crystal  system  functional  remark  ground-state intrinsic atomic orbital (IAO) charge on the fluorine atom [e]
non-crystalline Al₂O₃ layer over a non-crystalline SiO₂ underlayer  added F atom (bonded to 1 Si at 1.70 Å and 1 Al at 1.82 Å with an angle of 112°; 0.6 Å into the amorphous Al2O3 from the interface) at an O vacancy with added 2 F (charge 0; 0.2 Å into the amorphous Al2O3 from the interface) in a stack  HSE06  one small model of the interface  -0.45
non-crystalline HfO₂ layer over a non-crystalline In₂O₃ underlayer  added F atom (bonded to 2 In at 2.34 to 2.37 Å with an angle of 115°; 6.6 Å into the amorphous In2O3 from the interface) at an O vacancy with added 2 F (charge 0; 5.5 Å into the amorphous In2O3 from the interface) in a stack  HSE06  one small model of the interface; includes a wider rearrangement of the stack  -0.54